Calculated properties

r2SCAN+rVV10 shifted to the HSE06 gap gives silicon monoselenide (Imma) a refractive index at long wavelengths of 2.67, an electronic permittivity of 7.13, a refractive index at 589 nm of 2.59, a birefringence at long wavelengths of 0.291, a birefringence at 589 nm of 0.620 and an onset of direct absorption at 1 per μm of 0.73 eV.
r2SCAN gives BiSc$_2$MoO$_8$ (Cmmm) a daylight through a 10 nm film of 77 %, a width of hyperbolic range of 1.08 eV and a mean interband ε2 from 800 to 2500 nm of 0.01.